Li$_{10}$Zn$_{4}$O$_{9}$ [P4$_{2}$/nmc, no. 137], biaxial ε$_{∥}$ = +1.5%, (001) plane | r²SCAN | V/N: 9.6 Å³ per atom
InSbO4 [Cmcm] | r²SCAN | G$_{H}$: 27.82 GPa | E$_{VRH}$: 72.91 GPa | Poisson's ratio (Hill): 0.310 | longitudinal wave speed c$_{L}$ in a polycrystal: 4.197 km/s | polycrystalline transverse sound velocity: 2.201 km/s